Calculated properties

compound & case & theory & remark & result \\
\hline
bare m-HfO2(001) surface & ordered monolayer of the amine C6H7N (R-NH2 → RNH2*, R = phenyl) & optB88-vdW on rev-vdW-DF2 geometries & this kind of calculation missed its lab check; at one density or more, includes a rearrangement of the surface & surface coverage giving the lowest energy per molecule, out of 2.53 and 3.79 2.53 molecules/nm² \\
bare Cu(100) substrate & ordered monolayer of the thiol C2H6S (R-SH → RS* + ½ H2, R = ethyl) & rev-vdW-DF2 & this kind of calculation missed its lab check; without the metal adatoms that real thiolates bind & coverage Γ of lowest E per molecule (tested at 3.94, 4.51 and 5.26) 3.94 molecules/nm² \\
bare W(110) substrate & ordered monolayer of the sulfonic acid C6H6O3S (R-SO3H → RSO3* + ½ H2, R = phenyl) & BEEF-vdW on rev-vdW-DF2 geometries & this kind of calculation missed its lab check & coverage Γ of lowest E per molecule (tested at 3.54, 4.04 and 4.72) 4.04 molecules/nm² \\
pristine Cu2O(111) & ordered monolayer of the amine C18H39N (R-NH2 → RNH2*, R = octadecyl) & BEEF-vdW on rev-vdW-DF2 geometries & this kind of calculation missed its lab check; a non-stoichiometric surface may be more stable; at one density or more, not every molecule is bonded to the surface; at one density or more, includes a rearrangement of the surface & surface coverage giving the lowest energy per molecule, out of 3.23 and 4.84 3.23 molecules/nm² \\
Al2O3(0001) (α phase, clean surface) & ordered monolayer of the amine C10H6F17N (R-NH2 → RNH2*, R = 1H,1H,2H,2H-perfluorodecyl) & BEEF-vdW on rev-vdW-DF2 geometries & this kind of calculation missed its lab check & coverage Γ of lowest E per molecule (tested at 2.04, 2.56 and 3.41) 2.04 molecules/nm² \\
bare Mo(110) substrate & ordered monolayer of the carboxylic acid C13H23F3O2 (R-COOH → RCOO* + ½ H2, R = 12,12,12-trifluorododecyl) & rev-vdW-DF2 & this kind of calculation missed its lab check; at one density or more, a carboxylate has bent over, and binds through its carbon too & coverage Γ of lowest E per molecule (tested at 3.58, 4.09 and 4.77) 3.58 molecules/nm² \\
bare Co(0001) substrate & ordered monolayer of the amine C8H19N (R-NH2 → RNH2*, R = octyl) & r2SCAN+rVV10 on rev-vdW-DF2 geometries & this kind of calculation missed its lab check & coverage Γ of lowest E per molecule (tested at 3.81, 4.76 and 5.44) 3.81 molecules/nm² \\
bare wurtzite ZnO(10-10) & ordered monolayer of the thiol C4H10S (R-SH → RS* + H*, R = butyl, H* on a surface anion) & r2SCAN+rVV10 on rev-vdW-DF2 geometries & this kind of calculation missed its lab check & coverage Γ of lowest E per molecule (tested at 2.98, 3.98 and 4.47) 2.98 molecules/nm² \\